DFT results

crystal & symmetry & case & theory & result \\
\hline
D019 MoIr$_3$ & - & (10$\bar{1}$1) facet, MoIr termination above 2 Ir & r²SCAN & surface energy 3.2 J/m2 \\
Co3CeB2 & P6/mmm, No. 191 & (10-11) facet, outermost layer a half-occupied layer of Co, subsurface B & r²SCAN & tensile surface stress averaged over directions 2.8 N/m \\
orthorhombic BeB$_2$C$_2$ & #59 & (231) facet, BeB$_4$ termination above BeC$_4$ and BeB$_4$, from the bulk band edges & r²SCAN & electron affinity 4.5 eV \\
orthorhombic Cs$_2$PdBi$_2$ & #63 & (010) facet, Cs termination above Cs and 2 Bi, from the bulk band edges & HSE06 & electron affinity 1.6 eV \\